Computed values

crystal, space group, system, functional, volume per atom [Å^3/atom]
orthorhombic Hf2Ti5N7, "Immm, orthorhombic", "biaxial ε∥ = -3.6%, (001) plane", DFT-PBEsol, 9.5
orthorhombic Fe5Ni3, "Cmmm, orthorhombic", "biaxial ε∥ = -2.4%, (100) plane", DFT (LDA), 9.8